Simulation summary

compound & case & method & remark & result \\
\hline
amorphous In-Ga-Zn oxide (In:Ga:Zn = 2:2:1) & Ga atom (bonded to 4 O; 3.09 Å from the defect) at interstitial H (charge -1; as a hydroxyl; nearest metals Zn at 2.4 Å, In at 2.7 Å, In at 2.8 Å, Ga at 2.9 Å and In at 3.1 Å) & LAK on r2SCAN geometries & such values missed their lab check; a learned potential made the glass; metals trap two of the electrons, and in HSE06 such forms are almost never as stable as charge +1 & quadrupole coupling C_Q of ⁷¹Ga 19.2 MHz \\
non-crystalline InGaZnO$_4$ & Ga atom (bonded to 4 O; 2.29 Å from the defect) at an O vacancy (charge +2; the missing O was bonded to 2 Ga and 1 Zn; nearest metals Ga at 2.3 Å, Zn at 2.4 Å, Ga at 2.4 Å, Ga at 3.1 Å and In at 3.5 Å) & r2SCAN & such values missed their lab check; a learned potential made the glass; the sign means little, as η is near 1 & quadrupole coupling C_Q of ⁷¹Ga -21.1 MHz; field-gradient asymmetry η 0.90 \\
amorphous indium gallium oxide with an atomic In:Ga ratio of 1:2 & Ga atom (bonded to 4 O; 2.88 Å from the defect) at an O vacancy holding one H (charge -1; as H on metal; the missing O was bonded to 1 In and 3 Ga; nearest metals In at 2.0 Å, Ga at 2.1 Å, Ga at 2.2 Å, Ga at 2.4 Å and Ga at 3.2 Å) & HSE06 on r2SCAN geometries & such values missed their lab check; a learned potential made the glass; metals trap two of the electrons, and in HSE06 such forms are almost never as stable as charge +1 & quadrupole coupling C_Q of ⁷¹Ga 15.5 MHz \\
non-crystalline Ga$_2$O$_3$ & Ga atom (bonded to 5 O at 1.85 to 2.09 Å), undefected host, quenched structure no. 4 & r2SCAN with semicore states & such values missed their lab check; a learned potential made the glass; the sign means little, as η is near 1 & quadrupole coupling C_Q of ⁷¹Ga -9.7 MHz \\
amorphous indium gallium oxide with an atomic In:Ga ratio of 1:5 & Ga atom (bonded to 5 O; to 6 O without the defect; 2.26 Å from the defect) at an O vacancy (charge 0; the missing O was bonded to 4 Ga; nearest metals Ga at 1.3 Å, Ga at 1.6 Å, Ga at 2.3 Å, Ga at 2.3 Å and Ga at 3.4 Å) & r2SCAN & such values missed their lab check; a learned potential made the glass & quadrupole coupling C_Q of ⁷¹Ga 20.3 MHz; field-gradient asymmetry η 0.43 \\
non-crystalline In–Ga–Zn oxide with [In]:[Ga]:[Zn] = 1:2:1 & Ga atom (bonded to 4 O at 1.81 to 1.92 Å), undefected host, quenched structure no. 1 & LAK on r2SCAN geometries & such values missed their lab check; a learned potential made the glass; the sign means little, as η is near 1 & quadrupole coupling C_Q of ⁷¹Ga 20.7 MHz \\
non-crystalline In–Ga–Zn oxide with [In]:[Ga]:[Zn] = 1:3:2 & Ga atom (bonded to 4 O; 3.96 Å from the defect) at an O vacancy (charge +2; the missing O was bonded to 2 In and 2 Zn; nearest metals In at 2.0 Å, In at 2.2 Å, Zn at 2.7 Å, Zn at 3.2 Å and Zn at 3.7 Å) & LAK on r2SCAN geometries & such values missed their lab check; a learned potential made the glass & quadrupole coupling C_Q of ⁷¹Ga 14.2 MHz \\
non-crystalline In–Ga–Zn oxide with [In]:[Ga]:[Zn] = 4:2:3 & Ga atom (bonded to 4 O; 3.78 Å from the defect) at interstitial H (charge +1; as a hydroxyl; nearest metals Zn at 2.5 Å, In at 2.6 Å, Ga at 2.6 Å, In at 3.3 Å and Ga at 3.4 Å) & LAK on r2SCAN geometries & such values missed their lab check; a learned potential made the glass; includes a lasting rearrangement of the glass & quadrupole coupling C_Q of ⁷¹Ga 13.4 MHz \\
amorphous indium gallium oxide with an atomic In:Ga ratio of 1:1 & Ga atom (bonded to 4 O; 2.44 Å from the defect) at interstitial H (charge -1; as a hydroxyl; nearest metals Ga at 2.4 Å, Ga at 2.4 Å, Ga at 2.6 Å, In at 2.9 Å and In at 3.1 Å) & r2SCAN & such values missed their lab check; a learned potential made the glass; it may ionize in a larger cell; metals trap two of the electrons, and in HSE06 such forms are almost never as stable as charge +1; includes a lasting rearrangement of the glass & quadrupole coupling C_Q of ⁷¹Ga -25.9 MHz; field-gradient asymmetry η 0.53 \\